{"compound": "Y4Co4Ga", "space_group": "C2/m", "method": "r²SCAN", "volumetric mass density [g/cm³]": 6.21, "formation energy with respect to competing phases [meV/atom]": 56, "E_coh [eV/atom]": 4.47, "N(E_F) [per eV per atom]": 0.60}
{"compound": "Hf15Bi", "space_group": "P-6m2", "system": "NSP calculation", "method": "r²SCAN", "volumetric mass density [g/cm³]": 13.38, "E_coh [eV/atom]": 6.11, "N(E_F) [per eV per atom]": 0.949}
{"compound": "AgGe3S8F48", "space_group": "C2/m", "method": "r2SCAN+rVV10", "volumetric mass density [g/cm³]": 2.95, "formation energy with respect to competing phases [meV/atom]": 87, "E_coh [eV/atom]": 3.33}
{"compound": "bcc yttrium", "space_group": "Im-3m", "method": "r2SCAN+rVV10", "volumetric mass density [g/cm³]": 4.43, "E_coh [eV/atom]": 4.21, "N(E_F) [per eV per atom]": 1.936, "measured": "density = 4.25 g/cm³ (β, bcc, high-temperature phase); Y (P63/mmc): cohesive energy = 101 kcal/mol, or 4.38 eV per atom (298 K)"}
{"compound": "CaLaNi2Pb2", "space_group": "P-3m1", "method": "r²SCAN", "volumetric mass density [g/cm³]": 8.51, "formation energy with respect to competing phases [meV/atom]": 142, "E_coh [eV/atom]": 3.86, "N(E_F) [per eV per atom]": 0.57}
{"compound": "Hg8Zn7CrO16", "space_group": "R-3m", "method": "r2SCANh", "volumetric mass density [g/cm³]": 9.29, "formation energy with respect to competing phases [meV/atom]": 107}
{"compound": "V7Si", "space_group": "I4/mmm", "method": "r²SCAN", "volumetric mass density [g/cm³]": 6.09, "formation energy with respect to competing phases [meV/atom]": 69, "E_coh [eV/atom]": 4.87}
{"compound": "Pr3Cu4Si4", "space_group": "Immm", "method": "r²SCAN", "volumetric mass density [g/cm³]": 6.46, "formation energy with respect to competing phases [meV/atom]": 76, "N(E_F) [per eV per atom]": 0.23}
{"compound": "Mg2NbN3", "space_group": "C2/c", "method": "r²SCAN", "volumetric mass density [g/cm³]": 4.14, "formation energy with respect to competing phases [meV/atom]": -165, "E_coh [eV/atom]": 5.28}
{"compound": "Sc6CoNi2", "space_group": "Immm", "method": "r²SCAN", "volumetric mass density [g/cm³]": 4.40, "formation energy with respect to competing phases [meV/atom]": 38, "E_coh [eV/atom]": 4.50, "N(E_F) [per eV per atom]": 0.77}
{"compound": "CsNdTe2", "space_group": "R-3m", "method": "r2SCAN+rVV10", "volumetric mass density [g/cm³]": 5.35, "formation energy with respect to competing phases [meV/atom]": -101}
{"compound": "ScZrN2", "space_group": "P4/mmm", "method": "r²SCAN", "volumetric mass density [g/cm³]": 5.83, "formation energy with respect to competing phases [meV/atom]": -7, "E_coh [eV/atom]": 6.92, "N(E_F) [per eV per atom]": 0.21}